Within r2SCAN on HSE06 geometries, the Os_In defect in cubic In₂O₃ (charge +1, spin 1, on the In site with 6 O at a mean 2.18 Å, about Ci symmetry, nucleus: In with 6 O at 2.13 to 2.24 Å, 3.36 Å from the atom with the most spin, mean of 2 alike) (remark: rough, as it's sensitive to the k-mesh; the isotropic part lacks core polarization) is found to have an indium-115 isotropic HFC constant of -11.8 MHz and a b(¹¹⁵In) (A∥ = a + 2b) of 0.86 MHz.
Within PBEsol on HSE06 geometries, a V_In-W_In pair in InGaZnO₄ (indium gallium zinc oxide) (#10) (Ga and Zn ordered in rows, charge -1, spin 1/2, on the In site with 6 O at a mean 2.19 Å and the In site with 6 O at a mean 2.19 Å, about C1 symmetry, nucleus: In with 6 O at 2.09 to 2.25 Å, 3.27 Å from the atom with the most spin) (remark: sensitive to the k-mesh; the isotropic part lacks core polarization) is found to have an indium-115 isotropic HFC constant of 989 MHz and a b(¹¹⁵In) (A∥ = a + 2b) of 8.36 MHz.